First-principles data

MoPt<sub>2</sub>Cu [#123] by EAM (force field) → lowest optical phonon at the zone centre (negative if imaginary) 71.84 cm⁻¹
Sc4AsSb2Bi [P2/m], -1.2% biaxial strain in the (001) plane by DFT (PBEsol) → lowest optical phonon at the zone centre (negative if imaginary) 65.89 cm⁻¹